CuBe (Pm-3m), in tension along [110], other stresses relaxed by r2SCAN meta-GGA (remark: past the first instability in r2SCAN) => d(Cu–Be) of the most stretched bond at tensile strain ε = 7.5% 2.401 Å, d(Cu–Be) of the most stretched bond at tensile strain ε = 10% 2.435 Å, d(Cu–Be) of the most stretched bond at tensile strain ε = 12.5% 2.471 Å, d(Cu–Be) of the most stretched bond at tensile strain ε = 15% 2.507 Å, d(Cu–Be) of the most stretched bond at tensile strain ε = 17.5% 2.546 Å, d(Cu–Be) of the most stretched bond at tensile strain ε = 20% 2.585 Å